Formula; Case; Theory; Remark; Gibbs free energy barrier at 25 °C (largest rise from the reactants or any preceding minimum) [kJ/mol]
the aqueous cleavage of the Si-N bond of SiF-NH at a corner of the cage Si4(NH)6, whose other corners bear H (a cluster model of silicon nitride) by water (helped by H3PO4); 3 further explicit waters, etchant at 1 mol/L, an alternative to the lowest path found, associative path; r²SCAN-D4/SMD//B3LYP-D4; "this method missed its lab check; ωB97M-V's Si-N barriers are far below those from measured etch rates"; 21.8